Simulation summary

When PbSnSSe in R3m is calculated with PBEsol, the modulus of rigidity (Hill average) is 32.17 GPa, the E<sub>VRH</sub> is 81.27 GPa, the elastic stiffness constant C<sub>11</sub> is 97.72 GPa, the elastic stiffness constant C<sub>12</sub> is 29.15 GPa, the elastic stiffness constant C<sub>13</sub> is 44.50 GPa and the elastic stiffness constant C<sub>33</sub> is 82.60 GPa.